Computed values

a-HfO<sub>2</sub> slab with 6.7 surface OH per nm², reaction C3H3N2* + H* → imidazole at a full inhibitor layer of imidazole (bound by imidazole + OH* → C3H3N2* + H2O; 3.3 per nm²), surface cell area 1.19 nm²
functional: transition-state theory on HSE06-D3(BJ)//r2SCAN+rVV10
remark: r2SCAN+rVV10 missed its lab check on layers' densities and losses; one patch of a glass that a learned potential made; other bonds change too; the loss may only thin the layer
lg(r<sub>net</sub> / s⁻¹) per site, competing pathways excluded, T = 150 °C: -5.0
lg(r<sub>net</sub> / s⁻¹) per site, competing pathways excluded, T = 250 °C: -0.6
lg(r<sub>net</sub> / s⁻¹) per site, competing pathways excluded, T = 350 °C: 2.4
lg(r<sub>net</sub> / s⁻¹) per site, competing pathways excluded, T = 450 °C: 4.5

W(110) (clean surface), reaction AlCl3 → AlCl2* + Cl* at a full inhibitor layer of butanethiol (bound by BuSH → C4H9S* + ½ H2; 6.1 per nm²), less one molecule per cell,, 1.48 nm² slab cell, gas phase at 10 Pa
functional: transition-state theory on optB88-vdW//r2SCAN+rVV10
remark: not checked against measurements; from a constrained structure, not a true saddle; the inhibitors move aside, over an unknown barrier; the rate leaves out the wait in a deeper state, so may be far too fast; the reference layer relaxed to a lower form; the top may be a constrained point on the way into the layer; with estimated vibrations
lg(r<sub>net</sub> / s⁻¹) per site, competing pathways excluded, T = 150 °C: -4.4
lg(r<sub>net</sub> / s⁻¹) per site, competing pathways excluded, T = 250 °C: -3.6
lg(r<sub>net</sub> / s⁻¹) per site, competing pathways excluded, T = 350 °C: -3.0

bare Ru(0001), reaction Ru(EtCp)2 → C14H17Ru* + H* (by C-H scission; Ru(EtCp)2 = bis(ethylcyclopentadienyl)ruthenium) at a full inhibitor layer of butyltrihydroxysilane (bound by Si(nBu)(OH)3 → SiC4H11O3* + ½ H2; 5.1 per nm²), 1.57 nm² cell, gas at 10 Pa
functional: transition-state theory on rev-vdW-DF2//r2SCAN+rVV10
remark: not checked against measurements; from a constrained structure, not a true saddle; the final products' energy is unknown; with estimated vibrations
lg(r<sub>net</sub> / s⁻¹) per site, competing pathways excluded, T = 150 °C: -54.1
lg(r<sub>net</sub> / s⁻¹) per site, competing pathways excluded, T = 250 °C: -44.1
lg(r<sub>net</sub> / s⁻¹) per site, competing pathways excluded, T = 350 °C: -37.3

TiN(111) terminated by a full O overlayer where the next N plane would sit, with one H per three O, reaction O-H* + WCl5 → O-WCl4* + HCl, 0.93 nm² slab cell, gas phase at 10 Pa
functional: transition-state theory on rev-vdW-DF2//r2SCAN+rVV10
remark: this method missed its lab check on sticking probabilities; a lower path may exist; crowded by its periodic images; includes a surface proton's move; other bonds change too; the adsorbed molecule is an ion
lg(r<sub>net</sub> / s⁻¹) per site, competing pathways excluded, T = 150 °C: 0.3
lg(r<sub>net</sub> / s⁻¹) per site, competing pathways excluded, T = 250 °C: 0.2
lg(r<sub>net</sub> / s⁻¹) per site, competing pathways excluded, T = 350 °C: 0.0
lg(r<sub>net</sub> / s⁻¹) per site, competing pathways excluded, T = 450 °C: -0.1

a-SiO<sub>2</sub> slab with 4.1 surface OH per nm², reaction O-[C3H9Si]* + Si(OH)(OtBu)3 → O-Si(OtBu)3* + [C3H9Si]OH (Si(OH)(OtBu)3 = tris(tert-butoxy)(hydroxy)silane) at a full inhibitor layer of (dimethylamino)trimethylsilane (bound by SiMe3(NMe2) + H* → SiC3H9* + C2H7N; 2.8 per nm²), 1.45 nm² slab cell, gas phase at 10 Pa
functional: transition-state theory on optB88-vdW//r2SCAN+rVV10
remark: not checked against measurements; from a constrained structure, not a true saddle; one patch of a glass that a learned potential made; the final products' energy is unknown; the slab has a lower form; with estimated vibrations
lg(r<sub>net</sub> / s⁻¹) per site, competing pathways excluded, T = 150 °C: -33.1
lg(r<sub>net</sub> / s⁻¹) per site, competing pathways excluded, T = 250 °C: -27.4
lg(r<sub>net</sub> / s⁻¹) per site, competing pathways excluded, T = 350 °C: -23.5

Cu(111) (clean surface), reaction [C5H7N2]* + Ru(tmm)(CO)3 → [C5H7N2]Ru(tmm)(CO)2* + CO (Ru(tmm)(CO)3 = tricarbonyl(trimethylenemethane)ruthenium) at a full inhibitor layer of 1,3-dimethylimidazol-2-ylidene (bound by IMe → C5H7N2* + ½ H2; 3.4 per nm²), 1.48 nm² slab cell, gas phase at 10 Pa
functional: transition-state theory on rev-vdW-DF2//r2SCAN+rVV10
remark: not checked against measurements; from a constrained structure, not a true saddle; the final products' energy is unknown; with estimated vibrations
lg(r<sub>net</sub> / s⁻¹) per site, competing pathways excluded, T = 150 °C: -46.6
lg(r<sub>net</sub> / s⁻¹) per site, competing pathways excluded, T = 250 °C: -37.9
lg(r<sub>net</sub> / s⁻¹) per site, competing pathways excluded, T = 350 °C: -32.0

H-passivated Si(110) with a single H bonded to every outermost Si atom, reaction Si-H* + Hf(MeCp)2Me(OMe) → Si-Me* + HfH(MeCp)2(OMe) (Hf(MeCp)2Me(OMe) = methoxo(methyl)bis(methylcyclopentadienyl)hafnium), 1.25 nm² slab cell, gas phase at 10 Pa
functional: transition-state theory on rev-vdW-DF2//r2SCAN+rVV10
remark: this method missed its lab check on sticking probabilities; with estimated vibrations
lg(r<sub>net</sub> / s⁻¹) per site, competing pathways excluded, T = 150 °C: -20.4
lg(r<sub>net</sub> / s⁻¹) per site, competing pathways excluded, T = 250 °C: -17.0
lg(r<sub>net</sub> / s⁻¹) per site, competing pathways excluded, T = 350 °C: -14.7
lg(r<sub>net</sub> / s⁻¹) per site, competing pathways excluded, T = 450 °C: -12.9

wurtzite-type CoO(0001) surface with a bridging OH coverage of 5.7 nm⁻² (model of the native oxide of Co), reaction C6H11O* + H2O → C6H12O + OH* at a full inhibitor layer of 3-hexyne (bound by hexyne + H* → C6H11*; 2.8 per nm²), 1.40 nm² slab cell, gas phase at 10 Pa
functional: transition-state theory on rev-vdW-DF2//r2SCAN+rVV10
remark: r2SCAN+rVV10 missed its lab check on layers' densities and losses; a higher saddle may lie on the way; includes a rearrangement of the surface; the top comes before the co-reactant splits; this method nearly closes the oxide's gap
lg(r<sub>net</sub> / s⁻¹) per site, competing pathways excluded, T = 150 °C: -7.3
lg(r<sub>net</sub> / s⁻¹) per site, competing pathways excluded, T = 250 °C: -5.8
lg(r<sub>net</sub> / s⁻¹) per site, competing pathways excluded, T = 350 °C: -4.7
lg(r<sub>net</sub> / s⁻¹) per site, competing pathways excluded, T = 450 °C: -4.0

Mo(110) (clean surface), reaction [C4H9S]* + InMe3 → Me* + [C4H9S]InMe2* (InMe3 = trimethylindium) at a full inhibitor layer of butanethiol (bound by BuSH → C4H9S* + ½ H2; 5.9 per nm²), less one molecule per cell,, 1.54 nm² slab cell, gas phase at 10 Pa
functional: transition-state theory on rev-vdW-DF2//r2SCAN+rVV10
remark: not checked against measurements; from a constrained structure, not a true saddle; other bonds change too; the product can fall back, so it assumes a further step that takes 1 s; the separated products may be too high; the top may be a constrained point on the way into the layer; with estimated vibrations
lg(r<sub>net</sub> / s⁻¹) per site, competing pathways excluded, T = 150 °C: -7.5

hydroxylated hexagonal La<sub>2</sub>O<sub>3</sub>(0001) slab with a surface OH concentration of 10.0 nm⁻², reaction O-H* + MoO2Cl2 → O-MoOCl2(OH)*, 1.20 nm² slab cell, gas phase at 10 Pa
functional: transition-state theory on r2SCAN+rVV10
remark: this method missed its lab check on sticking probabilities; a higher saddle may lie on the way; includes a surface proton's move; other bonds change too; the product can fall back, so it assumes a further step that takes 1 s; the saddle may be that of another motion; the slab has a lower form; the surface has many forms, and lower ones may exist; with estimated vibrations
lg(r<sub>net</sub> / s⁻¹) per site, competing pathways excluded, T = 150 °C: -9.1
lg(r<sub>net</sub> / s⁻¹) per site, competing pathways excluded, T = 250 °C: -7.3
lg(r<sub>net</sub> / s⁻¹) per site, competing pathways excluded, T = 350 °C: -6.1
lg(r<sub>net</sub> / s⁻¹) per site, competing pathways excluded, T = 450 °C: -5.2

amorphous Ta2O5 with 4.7 OH per nm², carrying the product of O-H* + Ru(acac)3 → O-Ru(acac)2* + Hacac, reaction Ru(acac)2* + H2 → RuH(acac)* + Hacac, 1.27 nm² slab cell, gas phase at 10 Pa
functional: transition-state theory on rev-vdW-DF2//r2SCAN+rVV10
remark: not checked against measurements; a higher saddle may lie on the way; a structure isn't fully relaxed; an unconfirmed saddle; from a constrained structure, not a true saddle; one patch of a glass that a learned potential made; the slab has a lower form
lg(r<sub>net</sub> / s⁻¹) per site, competing pathways excluded, T = 150 °C: -7.7
lg(r<sub>net</sub> / s⁻¹) per site, competing pathways excluded, T = 250 °C: -5.6
lg(r<sub>net</sub> / s⁻¹) per site, competing pathways excluded, T = 350 °C: -4.2
lg(r<sub>net</sub> / s⁻¹) per site, competing pathways excluded, T = 450 °C: -3.2

Ge(100)-(2×1) with two H per dimer, one on each dimer atom, reaction Ge-H* + Si2H6 → Ge-SiH3* + SiH4, 1.28 nm² slab cell, gas phase at 10 Pa
functional: transition-state theory on optB88-vdW//r2SCAN+rVV10
remark: r2SCAN+rVV10 missed its lab check on sticking probabilities; other bonds change too; with estimated vibrations
lg(r<sub>net</sub> / s⁻¹) per site, competing pathways excluded, T = 150 °C: -14.9
lg(r<sub>net</sub> / s⁻¹) per site, competing pathways excluded, T = 250 °C: -11.7
lg(r<sub>net</sub> / s⁻¹) per site, competing pathways excluded, T = 350 °C: -9.4
lg(r<sub>net</sub> / s⁻¹) per site, competing pathways excluded, T = 450 °C: -7.8

amorphous Si<sub>3</sub>N<sub>4</sub> surface with 4.3 F atoms and 4.3 NH groups per nm², reaction Ru(dmbd)(CO)3 → Ru(dmbd)(CO)2* + CO (Ru(dmbd)(CO)3 = tricarbonyl(2,3-dimethylbutadiene)ruthenium), 1.16 nm² slab cell, gas phase at 10 Pa
functional: transition-state theory on ωB97M-V//r2SCAN+rVV10
remark: r2SCAN+rVV10 missed its lab check on sticking probabilities; a higher saddle may lie on the way; an unconfirmed saddle; an upper limit; its edge-sharing tetrahedra may be unusually reactive; one patch of a glass that a learned potential made; the slab has a lower form
lg(r<sub>net</sub> / s⁻¹) per site, competing pathways excluded, T = 150 °C: -9.5
lg(r<sub>net</sub> / s⁻¹) per site, competing pathways excluded, T = 250 °C: -7.8
lg(r<sub>net</sub> / s⁻¹) per site, competing pathways excluded, T = 350 °C: -6.6
lg(r<sub>net</sub> / s⁻¹) per site, competing pathways excluded, T = 450 °C: -5.8

Cu2O(100) with 5.6 bridging OH per nm² (a model of copper's native oxide), carrying the product of O-H* + Ru(acac)2(CO)2 → O-Ru(acac)(CO)2* + Hacac, reaction Ru(acac)(CO)2* + H2 → RuH(CO)2* + Hacac, 1.43 nm² slab cell, gas phase at 10 Pa
functional: transition-state theory on optB88-vdW//r2SCAN+rVV10
remark: not checked against measurements; a lower path may exist; the precursor's own reaction is doubtful; the reference surface relaxed to a lower form; the surface rearranged as it relaxed
lg(r<sub>net</sub> / s⁻¹) per site, competing pathways excluded, T = 150 °C: -8.3
lg(r<sub>net</sub> / s⁻¹) per site, competing pathways excluded, T = 250 °C: -6.3
lg(r<sub>net</sub> / s⁻¹) per site, competing pathways excluded, T = 350 °C: -5.0
lg(r<sub>net</sub> / s⁻¹) per site, competing pathways excluded, T = 450 °C: -4.0

bare Rh(111), reaction [C6H6N]* + HfCl4 → Cl* + [C6H6N]HfCl3 at a full inhibitor layer of aniline (bound by aniline → C6H6N* + ½ H2; 3.0 per nm²), 0.99 nm² cell, gas at 10 Pa
functional: transition-state theory on r2SCAN+rVV10
remark: not checked against measurements; from a constrained structure, not a true saddle; r2SCAN+rVV10's magnetism here may be an artefact; the separated products may be too high; with estimated vibrations
lg(r<sub>net</sub> / s⁻¹) per site, competing pathways excluded, T = 150 °C: 4.0
lg(r<sub>net</sub> / s⁻¹) per site, competing pathways excluded, T = 250 °C: 3.6
lg(r<sub>net</sub> / s⁻¹) per site, competing pathways excluded, T = 350 °C: 3.7